the reaction Co(tmeda)Cl2(g) + 8/3 SiH4(g) → CoSi2(s) + tmeda(g) + 2/3 SiHCl3(g) + 5 H2(g) (tmeda: tetramethylethylenediamine) was studied in optB88-vdW//rev-vdW-DF2 (remark: this method missed its lab check, putting depositions too far uphill), where its E_elec(products) − E_elec(reactants) equals -2.25 eV, its ΔG at 200 °C with each gas at 1 bar equals -3.94 eV, its ΔG at 300 °C with each gas at 1 bar equals -4.24 eV and its ΔG at 400 °C with each gas at 1 bar equals -4.56 eV.
The reaction Y-O + HF → Y-F + H-O of one molecule with one Y-O bond in Y2O3 glass (for a single typical 2.21 Å bond, target Y 6-fold coordinated by O, leaving O 4-fold by Y at 94°, 106° and 132° to the bond) was studied in rev-vdW-DF2 on r2SCAN+rVV10 geometries (remark: the same calculation in r2SCAN+rVV10 missed its lab check on reaction energies; a learned potential made the glass; other bonds change too; the search is unsure in glasses with a metal; the molecule falls apart with no barrier; the attacked bond doesn't fully break), where its E(product) − E(empty glass) − E(free molecule) equals -0.91 eV.
Within transition-state theory on rev-vdW-DF2//r2SCAN+rVV10, the reaction Zr(NMe2)4 → C8H23N4Zr* + H* (by C-H scission; Zr(NMe2)4 = tetrakis(dimethylamido)zirconium) at a full inhibitor layer of aniline (bound by aniline → C6H6N* + ½ H2; 2.0 per nm²), less one molecule per cell, on bare W(110) (1.48 nm² cell, gas at 10 Pa) (remark: not checked against measurements; from a constrained structure, not a true saddle; with estimated vibrations) is found to have a log10(r_net / s⁻¹) per site at 150 °C, competing reactions neglected of 4.2, a log10(r_net / s⁻¹) per site at 250 °C, competing reactions neglected of 4.1 and a log10(r_net / s⁻¹) per site at 350 °C, competing reactions neglected of 4.1.
the dissociative attachment process e + SnI4 → I + SnI3⁻ in the gas phase was studied in ωB97M-V//ωB97X-D3(BJ) (remark: not checked against measurements), where its thermochemical threshold at 0 K equals -1.71 eV.
A Zn atom (with a share of the trapped electrons; neighbours O at 1.93, 2.05 and 2.25 Å; nearest metal Ga at 2.41 Å; 4.02 Å from the defect) at interstitial H (charge -1; as a hydroxyl; nearest metals Zn at 2.3 Å, Zn at 2.3 Å, Ga at 2.5 Å, Ga at 2.8 Å and In at 3.0 Å) in amorphous In-Ga-Zn oxide (In:Ga:Zn = 1:1:2) was studied in r2SCAN ΔSCF (remark: not checked against measurements; a learned potential made the glass; metals trap two of the electrons, and in HSE06 such forms are almost never as stable as charge +1; without the cell's charged background, about 0.2 eV higher per unit of positive charge), where its Zn 2p binding energy relative to the average for zinc in the defect-free film equals 0.31 eV.
Within HSE06 on r2SCAN geometries, an In atom (bonded to 6 O at 2.04 to 2.61 Å) in low-density amorphous structure of InGaZnO4 at 5.53 grams per cubic centimetre (quenched, defect-free, sample ID 7) (remark: such values missed their lab check, which had only other elements; a learned potential made the glass) is found to have a ¹¹⁵In quadrupolar coupling constant C_Q of 193 MHz.
An O atom (bonded to O and Si of the surface) of adsorbed atomic O on amorphous SiO2 with 4.1 OH groups/nm² (θ = 0.69 nm⁻²) was studied in r2SCAN on r2SCAN+rVV10 geometries (remark: one small patch, and a learned potential made the glass; the surface is metastable, as it has a lower form; a bond of the surface opens), where its net Bader charge of the oxygen atom in the ground state equals -0.81 e.
Within B2GP-PLYP-D3(BJ)//ωB97X-D3(BJ), the gas-phase dissociation n-C4H10 → CH3CHCH2CH3 + H (parent molecule: butane) (remark: not checked against measurements) is found to have a 0 K bond dissociation energy of 4.07 eV.
Within LC-ωPBE-D3(BJ)/SMD//B3LYP-D4, the aqueous cleavage of the Ge-Si bond of GeH2(SiH3)-SiH3 (a cluster model of SiGe) by water (helped by F⁻) (3 further explicit waters, etchant at 1 mol/L, direct path with no adduct) (remark: this method missed its lab check; in ωB97M-V/SMD it lies below a neighboring minimum, so is no barrier from that side) is found to have a Gibbs free energy change from the isolated reactants to the second transition state (involving 2 H transfers) at 25 °C of 174.3 kJ/mol.
Within PBEsol ΔSCF on r2SCAN geometries, a pair made of a missing nitrogen atom and titanium replacing silicon in beta-trisilicon tetranitride (charge +1, on the N site with 3 Si at 1.73 Å, atom: Si with 3 N at 1.72 to 1.76 Å, 1.7 Å from the defect) (remark: such values missed their lab check; the frozen core may make Si's shifts 10 to 20% too large) is found to have a Si 2p core-level shift relative to the perfect crystal of 0.36 eV.
Within ωB97X-D3(BJ), the product complex of the gas-phase abstraction Pt(acac)2 + OH → Pt(CH3C(O)CHC(CH2)O)(acac) + H2O (doublet; acac: acetylacetonate) is found to have a C-H bond length (bond that breaks during the reaction) of 4.34 angstrom, a Mayer bond order of the reaction's scissile C–H bond of 0.00, an O–H distance (bond formed in the reaction) of 0.96 angstrom and an O-H Mayer bond order (bond formed by the reaction) of 0.99.
Within dielectric-dependent range-separated hybrid r2SCAN, single W vacancy in a freestanding 2H-WTe2 monolayer (remark: a charge is only barely stable) is found to have a most positive stable charge state of 1 e and a most negative stable charge state of -2 e.
Within rev-vdW-DF2, the Ir(CH2CHCH2)2 + O → Ir(CH2CHCH2)(CH2CCH2) + OH reaction with all species adsorbed on Ir(111) (remark: this method missed its lab check; the barrier may be far too high, as the path may not begin at the reactant's lowest pose) is found to have an E_act vs. separately adsorbed reactants of 1.45 eV.
gaseous Hf(CF3)(OMe)2 (name: dimethoxo(trifluoromethyl)hafnium) was studied in ωB97M-V//ωB97X-D3(BJ) (remark: not checked against measurements), where its AEA equals 0.80 eV.
the Al vacancy on the Ca-terminated (100) surface of C15 Al2Ca (most stable bulk-truncated termination) was studied in RPBE + transition-state theory with r2SCAN vibrations (remark: the same calculation in r2SCAN missed its lab check on pure metals' adatoms; its lowest form is Ca vacancy plus Ca on Al's site; this ideal face wouldn't be stable in equilibrium), where its log10 defect diff. coeff. (cm²/s) at 300 °C (slower of two orthogonal in-plane axes) equals -15.3, its log10 of the surface mass-transfer diffusivity δD in cm³/s at 100 °C along the slower-diffusing of two orthogonal surface axes of a stoichiometric crystal equals -34.1, its log10 of the surface mass-transfer diffusivity δD in cm³/s at 300 °C along the slower-diffusing of two orthogonal surface axes of a stoichiometric crystal equals -25.5 and its log10 of the surface mass-transfer diffusivity δD in cm³/s at 400 °C along the slower-diffusing of two orthogonal surface axes of a stoichiometric crystal equals -23.1.
the reaction SiO* → O* + Si* on Si-terminated Mo5Si3(110) was studied in rev-vdW-DF2 (remark: this method missed its lab check), where its transition-state energy relative to the adsorbed reactant equals 0.41 eV and its transition-state energy relative to the gas-phase reactant equals -1.91 eV.
An In atom (bonded to 5 O at 2.10 to 2.18 Å) (the 2nd highest in coupling of 3 such) in amorphous 10:1:1 indium-gallium-zinc oxide (quenched, defect-free, sample ID 2) was studied in LAK on r2SCAN geometries (remark: such values missed their lab check, which had only other elements; a learned potential made the glass), where its ¹¹⁵In quadrupolar coupling constant C_Q equals 174 MHz.
Within CCSD(T)//ωB97X-D3(BJ), gaseous HfCl(NH2)3 (name: triamidochlorohafnium) (remark: not checked against measurements; the ion is at best metastable; a dipole-bound anion wouldn't show in this basis) is found to have an AEA of -0.23 eV.
Within r2SCAN meta-GGA, sulfur replacing oxygen in α-aluminum(III) oxide (charge state 0) (remark: such values missed their lab check) is found to have an average initial-state O 1s core-level shift (CLS, binding-energy scale) from pristine bulk for 4 atoms in the shell 2.7 Å from the defect center, lower in value of the shell's 2 environments of -0.17 eV, an oxygen 1s initial-state chemical shift in binding energy, referenced to the perfect lattice and averaged over the 2 atoms in the higher-valued of 2 distinct sets lying 2.7 Å from the centre of the defect of -0.04 eV, an average change in oxygen 1s binding energy from its perfect-crystal value for 3 atoms 2.8 Å from the defect center (initial-state approximation) of -0.01 eV, an average change in oxygen 1s binding energy from its perfect-crystal value for 2 atoms 2.9 Å from the defect center (initial-state approximation) of 0.01 eV and an average change in oxygen 1s binding energy from its perfect-crystal value for 2 atoms 3.8 Å from the defect center (initial-state approximation) of 0.27 eV.
Within rev-vdW-DF2, the reaction AlCpCl2* → AlCpCl* + Cl* on Al-terminated θ-CuAl2(001) (remark: this method puts whole depositions too far uphill) is found to have a reaction energy relative to isolated adsorbed species, without coadsorbate interactions of 0.12 eV.
the aqueous cleavage of the Si-O bond of Si(OSiH3)2(OH)-OSiH3 (a cluster model of SiO2) by H2SO4 (3 further explicit waters, etchant at 1 mol/L, its parts already together, associative path) was studied in LC-ωPBE-D3(BJ)/SMD//B3LYP-D4 (remark: this method missed its lab check; in ωB97M-V/SMD it lies below a neighboring minimum, so is no barrier from that side), where its ΔG of TS2 vs. separated reactants (Si–O cleavage, 25 °C) equals 69.1 kJ/mol.
Within rev-vdW-DF2, MoO(PhEt) adsorbed on Mo(111) (PhEt: ethylbenzene) is found to have a q_ads (Bader) of -1.31 e, a change in work function due to adsorption of one adsorbate per 1.55 nm² of -0.35 eV and a highest harmonic wavenumber of the adsorbate of 3099 cm-1.
Within DFT-LDA, Pca2₁ HfO2 with Gd on 6.25% and Nb on 6.25% of the cation sites (stress-free, one SQS (Hf28Gd2Nb2O64), homogeneous switching, polar layers become spacers and spacers become polar) (remark: not checked against measurements; another path to the same state is lower) is found to have a ferroelectric switching barrier of 124.5 meV per formula unit.
The reaction Zr(NMe2)4 → ZrC8H24N4(H)* (in which the surface's O-H bond parts, with what it took from the surface in brackets; Zr(NMe2)4 = tetrakis(dimethylamido)zirconium) on amorphous HfO2 with 6.7 OH/nm² (1.19 nm² supercell, gas pressure 10 Pa) was studied in transition-state theory on HSE06-D3(BJ)//r2SCAN+rVV10 (remark: r2SCAN+rVV10 missed its lab check on sticking probabilities; from a constrained structure, not a true saddle; one patch of a glass that a learned potential made; with estimated vibrations), where its common logarithm of the rate coefficient for the reverse process (per second) at 250 °C equals 7.1 and its log₁₀ of the forward reaction rate per surface site (s⁻¹) at 250 °C, back reaction ignored equals 4.1.